Calculated properties

Compound, Space group, System, Theory, Remark, Result
m-HfO2, -, "substitutional Ir impurity at the Hf site, total magnetization (μB): 1 for q = -4, 0 for q = -5, metastable minimum for q = -4", hybrid DFT (HSE06), it has rearranged away from the named sites; one charge is never the lowest (negative U); such values missed their lab check, "relaxation energy (charge -4, from the geometry of charge -5) 1.13 eV; Huang Rhys factor (charge -4, from the geometry of charge -5) 40; effective phonon energy (charge -4, along the -4/-5 configuration coordinate) 23 meV; relaxation energy (charge -5, from the geometry of charge -4) 1.09 eV; Huang Rhys factor (charge -5, from the geometry of charge -4) 39; effective phonon energy (charge -5, along the -4/-5 configuration coordinate) 23 meV"
beta-Si3N4, -, "substitutional O impurity at the N site, nitrogen site having 3 silicon neighbours, mean distance 1.73 Å, excess of spin-up over spin-down worth 0 μB at charge +1 and 1 μB at charge 0", hybrid DFT (HSE06), one charge is never the lowest (negative U); such values missed their lab check, "relaxation energy (charge +1, from the geometry of charge 0) 2.75 eV"
4H-SiC, -, "complex of a substitutional P impurity at the Si site and the H interstitial, at the k site of the Si sublattice, magnetization 0 μB (charge state +2) and 1 μB (charge state +1), metastable geometry in charge state +1", hybrid DFT (HSE06), one charge is never the lowest (negative U); it has rearranged away from the named sites; the pair isn't bound at some charges; such values missed their lab check, "relaxation energy (charge +2, from the geometry of charge +1) 0.81 eV"
α-quartz SiO2, "P3221, no. 154", "substitutional Br impurity at the O site, overall spin moment 0 μB when the defect charge is +1, 1 μB when it is 0", DFT (r2SCAN), from an extrapolated curve; such values missed their lab check, "relaxation energy (charge 0, from the geometry of charge +1) 3.90 eV"